{"formula": "Sr2Pd2Sn", "sg": "C2/c", "xc": "DFT (r2SCAN)", "interband ε2 (0.5 eV)": 53, "interband ε2 (0.75 eV)": 27, "interband ε2 (1 eV)": 21, "interband ε2 (1.25 eV)": 24, "interband ε2 (1.5 eV)": 18, "interband ε2 (2 eV)": 14}
{"formula": "Sc3IrCu", "sg": "Cmcm", "xc": "DFT (r2SCAN)", "permittivity at 633 nm (ε1)": -2.8, "permittivity at 633 nm (ε2)": 11}
{"formula": "GaPt2Mg8", "sg": "No. 12", "xc": "DFT (r2SCAN)", "states at Fermi level with spin-orbit coupling [per eV per atom]": 0.29}
{"formula": "Ru2La2Si2C", "sg": "No. 12", "xc": "DFT (r2SCAN)", "bulk modulus [GPa]": 106}
{"formula": "SrBi15Ti12O48", "sg": "P1", "xc": "DFT (r2SCAN)", "net moment [μB/atom]": 0.01}
{"formula": "NiCu", "sg": "Pmma", "xc": "DFT (r2SCAN)", "Curie Weiss temperature [K]": 170}
{"formula": "BaBi2F8", "sg": "C2/m", "xc": "r2SCAN+SOC", "valence spin splitting [meV]": 0.00, "valence spin splitting coefficient α [eV Å]": 0.00, "conduction spin splitting [meV]": 0.00, "conduction spin splitting coefficient α [eV Å]": 0.00}
{"formula": "AlRuCrV", "sg": "No. 216", "xc": "DFT (r2SCAN)", "volume [Å³/atom]": 13.4}